DFT results

Calculations on Ca5Cd (space group C2/m, monoclinic) with r²SCAN yield a density of 2.275 g/cm³, a mean distance to the nearest neighbour of 3.399 Å, a lattice constant a of 13.38 Å, a lattice constant b of 4.053 Å, a lattice constant c of 8.973 Å and a β of the conventional cell of 110.1 °.
With r²SCAN, we obtain for TiAl4 (space group I4/m, tetragonal) a density of 3.259 g/cm³, a mean distance to the nearest neighbour of 2.740 Å, a lattice constant a of 6.452 Å, a lattice constant c of 3.813 Å and a mean distance from the Ti site to its 12 nearest neighbours of 2.811 Å.
Calculations on PtCo5Ni4 (space group P3m1, trigonal) with r²SCAN yield a density of 10.62 g/cm³, a mean distance to the nearest neighbour of 2.451 Å, a lattice constant a of 2.540 Å, a lattice constant c of 20.28 Å and a mean distance from the Pt site to its 12 nearest neighbours of 2.609 Å.
With r²SCAN, we obtain for W2Mo2CrN5 (space group P3m1) (P3m1 order with 14% unlike pairs) a density of 11.54 g/cm³, a mean distance to the nearest neighbour of 2.137 Å, a lattice constant a of 2.839 Å and a lattice constant c of 28.09 Å.
Calculations on Os9O10 (space group P-1, triclinic) with r²SCAN yield a density of 14.26 g/cm³, a mean distance to the nearest neighbour of 1.986 Å, a lattice constant a of 5.254 Å, a lattice constant b of 5.397 Å, a lattice constant c of 8.329 Å and a mean distance from the Os site to its 6 nearest neighbours of 2.252 Å.
Calculations on RbCaCl3 (rubidium calcium chloride) (space group P4/mbm, tetragonal) with HSE06 yield a density of 2.501 g/cm³, a mean distance to the nearest neighbour of 2.863 Å, a lattice constant a of 7.501 Å, a lattice constant c of 5.472 Å and a mean distance from the Ca site to its 6 nearest neighbours of 2.729 Å.
Calculations on Mn3HgS4 (space group Pmm2) with HSE06 (remark: not the ground state) yield a density of 4.352 g/cm³, a mean distance to the nearest neighbour of 2.465 Å, a lattice constant a of 4.070 Å, a lattice constant b of 8.108 Å, a lattice constant c of 5.708 Å and a mean distance from the Mn site to its 4 nearest neighbours of 2.457 Å.
With r²SCAN, we obtain for Ta2RuN3 (space group P-6) a density of 12.33 g/cm³, a mean distance to the nearest neighbour of 2.054 Å, a lattice constant a of 5.153 Å, a lattice constant c of 2.959 Å and a mean distance from the Ru site to its 6 nearest neighbours of 2.211 Å.
Calculations on Hf3GeSn2 (space group P3m1, trigonal) with r²SCAN yield a density of 8.333 g/cm³, a mean distance to the nearest neighbour of 2.779 Å, a lattice constant a of 4.489 Å, a lattice constant c of 19.31 Å and a mean distance from the Hf site to its 4 nearest neighbours of 2.869 Å.
With r2SCAN+D3(BJ), we obtain for C2HgN2Te2 (space group Cmce, orthorhombic) a density of 4.929 g/cm³, a mean distance to the nearest neighbour of 1.705 Å, a lattice constant a of 6.495 Å, a lattice constant b of 13.72 Å, a lattice constant c of 7.679 Å and a mean distance from the Te site to its first shell of neighbours of 2.622 Å.
Calculations on WPd8 (space group I4/mmm, tetragonal) with r²SCAN yield a density of 12.85 g/cm³, a mean distance to the nearest neighbour of 2.689 Å, a lattice constant a of 8.259 Å, a lattice constant c of 3.922 Å and a mean distance from the Pd site to its 12 nearest neighbours of 2.766 Å.
Calculations on Cd2Zn3Se3Te2 (space group R3m, rhombohedral) with r²SCAN yield a density of 5.517 g/cm³, a mean distance to the nearest neighbour of 2.570 Å, a lattice constant a of 4.254 Å, a lattice constant c of 52.61 Å and a mean distance from the Cd site to its 4 nearest neighbours of 2.684 Å.